At the PBE+D3(BJ) level, a neutral Mo interstitial in NbW2MoSe8 [Pmm2] (24-atom cell) shows a near-Fermi-level density of states (DOS, window half-width ≈ 0.4 eV) of 0.252 states/eV per atom.
According to DFT (PBEsol), a neutral Cu<sub>Se</sub> center in tetragonal CuZr<sub>2</sub>Se<sub>4</sub> [I4<sub>1</sub>/amd, No. 141] (28-atom cell) has a near-Fermi-level density of states (DOS, window half-width ≈ 0.4 eV) of 0.427 states/eV per atom.
According to DFT (PBEsol), a neutral Se<sub>Cu</sub> center in orthorhombic CuSe<sub>2</sub> [Pnnm, No. 58] (24-atom cell) has a near-Fermi-level density of states (DOS, window half-width ≈ 0.4 eV) of 0.415 states/eV per atom.
According to DFT-LDA, a Sn<sub>Al</sub> center (4-fold site) in hexagonal Al<sub>3</sub>InC<sub>3</sub> [P-6m2, No. 187] (8.33% Sn) has a near-Fermi-level density of states (DOS, window half-width ≈ 0.4 eV) of 0.221 states/eV per atom.
At the DFT (PBE) level, the (10-10) surface of WN [P63/mmc] (9.8 Å film) shows a near-Fermi-level density of states (DOS, window half-width ≈ 0.4 eV) of 0.465 states/eV per atom.
According to vdW-DF, Sr2TiNbO6 [P4/mmm] has a near-Fermi-level density of states (DOS, window half-width ≈ 0.4 eV) of 0.219 states/eV per atom.
At the DFT (PBEsol) level, a neutral V<sub>Ta</sub> center in hexagonal Mo<sub>2</sub>TaB<sub>6</sub> [P6/mmm, No. 191] (36-atom cell) shows a near-Fermi-level density of states (DOS, window half-width ≈ 0.4 eV) of 0.386 states/eV per atom.
At the DFT-LDA level, a neutral V<sub>Se</sub> center (next to 4 In and 2 Sb) in a sheet of InSbSe<sub>3</sub> (20-atom cell) (remark: doubtful) shows a near-Fermi-level density of states (DOS, window half-width ≈ 0.4 eV) of 0.176 states/eV per atom.